formula, space group, functional, remark, highest Γ-point phonon frequency [cm-1]
Ta4Nb5, P-3m1, r2SCAN, without LO-TO splitting, 200